Simulation summary

With a mean-field microkinetic model on optB88-vdW//rev-vdW-DF2 (worse than guessing on published processes), we obtain for thermal (non-plasma) ALD of MoSi$_{2}$ on the Mo/Si-terminated tetragonal MoSi$_{2}$(110) surface, MoI$_{4}$ first, then Si$_{2}$Cl$_{6}$, then H$_{2}$ (doses: 10 Pa for 2 s then 100 Pa for 10 s then 100 Pa for 10 s, with 5 s purges) (remark: this model missed its lab check; growth from the precursor alone may be false; some by-products' volatility is assumed; no growth of MoSi2; that may be false, as this functional puts deposition too far uphill) a net Mo growth per cycle (100 °C) of 0.00 atoms/nm² and a net Si growth per cycle (100 °C) of 0.00 atoms/nm².

With a mean-field microkinetic model on r2SCAN+rVV10//rev-vdW-DF2 (worse than guessing on published processes), we obtain for Mo thermal ALD on Mo(110) with Mo(C$_{6}$H$_{6}$)(CO)$_{3}$ as the precursor and CH$_{3}$CH$_{2}$OH as the co-reactant (doses: 10 Pa for 2 s then 100 Pa for 10 s, with 5 s purges) (remark: this model missed its lab check; the model has no sink for the precursor's carbon, so any that stays limits growth; no growth of Mo, with solid C favoured; that may be false, as this functional puts deposition too far uphill) a net Mo growth per cycle (300 °C) of 0.00 atoms/nm².